We ran HSE06 on an N vacancy near the interface of pseudomorphic Al0.5Ga0.5N on GaN(0001) (6.0 Å into the Al0.5Ga0.5N from interface 1, the Ga face, (0001), of GaN against Al0.5Ga0.5N, at a site bonded to 2 Al + 2 Ga) (remark: one site in one model; one charge is only metastable; this method missed its lab check) and found that its vertical trap level above E_V of GaN, charge state -1 → 0 is 2.86 eV, its Franck-Condon relaxation energy in charge state 0 after the vertical transition from -1 is 0.79 eV and its configuration coordinate displacement ΔQ for the 0/-1 transition is 3.4 amu^½ Å.
When the N_O defect near the interface of SiO₂ with the polar faces of GaN (GaN(000-1)/a-SiO₂, N face, interface 2, 6.0 Å into a-SiO₂, site coordinated by 2 Si) is calculated with HSE06 (remark: one site in one model; a metastable level; this method missed its lab check), the vertical trap level above E_V of GaN, charge state +1 → 0 is 1.90 eV, the Franck-Condon relaxation energy in charge state 0 after the vertical transition from +1 is 1.46 eV and the configuration coordinate displacement ΔQ for the +1/0 transition is 2.0 amu^½ Å.
When O-vacancy defect near the interface between HfO₂ and GaN(0001) (GaN(000-1)/a-HfO₂, N face, interface 2, 1.9 Å into a-HfO₂, site coordinated by 2 Hf) is calculated with HSE06 (remark: one site in one model; one charge is only metastable; the glass itself may hold the carrier; a nearby site is lower; a lower state of another sort isn't counted; includes a wider rearrangement of the stack; not converged with the cell's size; a lower structure may be missing; this method missed its lab check; includes rebonding), the vertical trap level above E_V of GaN, charge state +1 → +2 is 1.58 eV, the Franck-Condon relaxation energy in charge state +2 after the vertical transition from +1 is 2.27 eV and the configuration coordinate displacement ΔQ for the +2/+1 transition is 21.1 amu^½ Å.
We ran HSE06 on N-vacancy defect near the interface between Al₂SiO₅ and GaN(0001) (d = 3.5 Å from interface 2 into GaN, (000-1) N-face of GaN abutting Al₂SiO₅, NN: 4 Ga) (remark: one site in one model; a metastable level; not converged with the cell's size; an unsure charge correction; this method missed its lab check) and found that its vertical trap level above E_V of GaN, charge state +2 → +1 is 2.07 eV, its Franck-Condon relaxation energy in charge state +1 after the vertical transition from +2 is 0.95 eV, its vertical trap level above E_V of GaN, charge state +1 → +2 is 0.27 eV, its Franck-Condon relaxation energy in charge state +2 after the vertical transition from +1 is 0.85 eV and its configuration coordinate displacement ΔQ for the +2/+1 transition is 3.4 amu^½ Å.